Crystal, Space group, System, Functional, Interchain binding energy (HSE06+MBD-FI) [meV/Å]
Sb₄Se₃S₃, Pmc2₁, "scheme: MBD-FI, parts: chains", HSE06+MBD-FI (on r2SCAN+rVV10's structures), 388
InSbS3, Pnma, "scheme: MBD-FI, parts: chains", HSE06+MBD-FI (on r2SCAN+rVV10's structures), 393